Calculated properties

| Formula | Symmetry | System | Method | Mean density of states in a window of roughly ±0.2 eV centred on EF [states/eV per atom] | E_strain [meV/atom] | Average in-plane stress (tensile positive) [GPa] |
|---|---|---|---|---|---|---|
| Pd5Pt3 | No. 35 | -1% (001) biaxial strain | GGA-PBEsol | 1.905 | 2.487 | -2.878 |